Within r²SCAN+rVV10, monoclinic (P21/c) Hf0.5Zr0.5O2 with N on 1.56% of the anion sites and F on 1.56% of the anion sites (fully relaxed Hf16Zr16O62NF supercell, one special quasi-random structure) (remark: not checked against measurements) is found to have a shortest edge of the pseudocubic cell of 5.119 Å, a middle edge of the pseudocubic cell of 5.205 Å and a longest edge of the pseudocubic cell of 5.286 Å.
monoclinic (P21/c) Hf0.5Zr0.5O2 with Ce on 3.12% of the cation sites (stress-free, one quasi-random Zr16Hf15CeO64 cell) was studied in LDA, where its shortest edge of the pseudocubic cell equals 5.082 Å, its middle edge of the pseudocubic cell equals 5.173 Å and its longest edge of the pseudocubic cell equals 5.237 Å.
antipolar orthorhombic ZrO2 (space group Pbca) in which gadolinium and titanium substitute for 6.25% and 3.12% of the cations, respectively, and 1.56% of the oxygen sites are left empty to compensate (fully relaxed Zr29Gd2TiO63 supercell, one special quasi-random structure) was studied in PBEsol (remark: not checked against measurements), where its shortest edge of the pseudocubic cell equals 5.053 Å, its middle edge of the pseudocubic cell equals 5.077 Å and its longest edge of the pseudocubic cell equals 5.259 Å.
Fe-substituted m-phase HfO2 (P21/c) with a Fe cation fraction of 12.5% and a compensating O-vacancy fraction of 3.12% (fully relaxed Hf28Fe4O62 supercell, one special quasi-random structure) was studied in r²SCAN+rVV10 (remark: not checked against measurements), where its shortest edge of the pseudocubic cell equals 5.087 Å, its middle edge of the pseudocubic cell equals 5.141 Å and its longest edge of the pseudocubic cell equals 5.273 Å.
Within LDA, Ga,Sc-codoped t-Hf0.5Zr0.5O2 (P42/nmc) with 6.25% Ga and 6.25% Sc on the cation sublattice and 3.12% of O sites vacant for charge compensation (fully relaxed Hf14Zr14Ga2Sc2O62 supercell, one special quasi-random structure) (remark: not checked against measurements) is found to have a shortest edge of the pseudocubic cell of 5.019 Å, a middle edge of the pseudocubic cell of 5.026 Å and a longest edge of the pseudocubic cell of 5.030 Å.
HfO2 in the polar orthorhombic Pca2_1 phase (film constrained in plane to the (011) net of the polar phase, biaxially strained by 0%, in its own energetically favored orientation) was studied in PBEsol (remark: not checked against measurements), where its shortest edge of the pseudocubic cell equals 5.017 Å, its middle edge of the pseudocubic cell equals 5.041 Å and its longest edge of the pseudocubic cell equals 5.228 Å.
t-ZrO2:Sr (P42/nmc) with 3.12% Sr on the cation sublattice and 1.56% charge-compensating V_O on the O sublattice (film constrained in plane to the (111) net of the polar phase, biaxially strained by +2%, own lowest-energy orientation, alloy modeled by one Zr31SrO63 SQS) was studied in PBEsol (remark: not checked against measurements; the tetragonal cell is distorted, and is tetragonal only on average), where its shortest edge of the pseudocubic cell equals 5.125 Å, its middle edge of the pseudocubic cell equals 5.127 Å and its longest edge of the pseudocubic cell equals 5.205 Å.
t-phase HfO2 (space group P42/nmc) with 3.12 cation% Y and 3.12 cation% Nb (fully relaxed Hf30YNbO64 supercell, one special quasi-random structure) was studied in r²SCAN+rVV10 (remark: not checked against measurements), where its shortest edge of the pseudocubic cell equals 5.052 Å, its middle edge of the pseudocubic cell equals 5.057 Å and its longest edge of the pseudocubic cell equals 5.183 Å.
Within r²SCAN, antipolar orthorhombic (Pbca) ZrO2 (clamped to the polar phase's (001) plane at +3% biaxial strain, in its own lowest orientation) (remark: not checked against measurements) is found to have a shortest edge of the pseudocubic cell of 4.921 Å, a middle edge of the pseudocubic cell of 5.224 Å and a longest edge of the pseudocubic cell of 5.445 Å.
Within r²SCAN, antipolar o-ZrO2 (Pbca) with Si substituted at 6.25% of the cation sites (film constrained in plane to the (001) net of the polar phase, biaxially strained by -1%, own lowest-energy orientation, alloy modeled by one Zr30Si2O64 SQS) (remark: not checked against measurements) is found to have a shortest edge of the pseudocubic cell of 5.009 Å, a middle edge of the pseudocubic cell of 5.084 Å and a longest edge of the pseudocubic cell of 5.275 Å.
Within HSE06, monoclinic (P21/c) ZrO2 with Y on 12.5% of the cation sites and compensating vacancies on 3.12% of the O sites, with the dopants filling adjacent cation planes in turn, normal to the polar phase's a axis (variable-cell relaxation to zero stress, Zr28Y4O62 supercell) (remark: not checked against measurements) is found to have a shortest edge of the pseudocubic cell of 5.196 Å, a middle edge of the pseudocubic cell of 5.211 Å and a longest edge of the pseudocubic cell of 5.353 Å.
tetragonal (P42/nmc) ZrO2 with Ba on 3.12% of the cation sites and compensating vacancies on 1.56% of the O sites (clamped to the polar phase's (111) plane at -2% biaxial strain, in its own lowest orientation, one quasi-random Zr31BaO63 cell) was studied in r²SCAN (remark: not checked against measurements; the tetragonal cell is distorted, and is tetragonal only on average), where its shortest edge of the pseudocubic cell equals 5.135 Å, its middle edge of the pseudocubic cell equals 5.137 Å and its longest edge of the pseudocubic cell equals 5.291 Å.
Within PBEsol, monoclinic (P21/c) Hf0.5Zr0.5O2 with Al on 12.5% and Ge on 6.25% of cation sites and compensating vacancies on 3.12% of O sites (fully relaxed Hf13Zr13Al4Ge2O62 supercell, one special quasi-random structure) (remark: not checked against measurements) is found to have a shortest edge of the pseudocubic cell of 5.078 Å, a middle edge of the pseudocubic cell of 5.110 Å and a longest edge of the pseudocubic cell of 5.264 Å.
Within PBEsol, monoclinic (P21/c) Hf0.5Zr0.5O2 with Ca on 6.25% of the cation sites and compensating vacancies on 3.12% of the O sites (clamped to the polar phase's (111) plane at +2% biaxial strain, in its own lowest orientation, one quasi-random Hf15Zr15Ca2O62 cell) (remark: not checked against measurements) is found to have a shortest edge of the pseudocubic cell of 4.963 Å, a middle edge of the pseudocubic cell of 5.131 Å and a longest edge of the pseudocubic cell of 5.326 Å.
lanthanum and tantalum co-doped ZrO2, monoclinic P21/c polymorph, 3.12% and 3.12% of cation sites respectively (fully relaxed Zr30LaTaO64 supercell, one special quasi-random structure) was studied in LDA (remark: not checked against measurements), where its shortest edge of the pseudocubic cell equals 5.098 Å, its middle edge of the pseudocubic cell equals 5.196 Å and its longest edge of the pseudocubic cell equals 5.237 Å.
Within r²SCAN, Y,Ce-codoped t-Hf0.5Zr0.5O2 (P42/nmc) with 12.5% Y and 6.25% Ce on the cation sublattice and 3.12% of O sites vacant for charge compensation (fully relaxed Hf13Zr13Y4Ce2O62 supercell, one special quasi-random structure) (remark: the tetragonal cell is distorted, and is tetragonal only on average; nearer to cubic than to tetragonal) is found to have a shortest edge of the pseudocubic cell of 5.146 Å, a middle edge of the pseudocubic cell of 5.161 Å and a longest edge of the pseudocubic cell of 5.166 Å.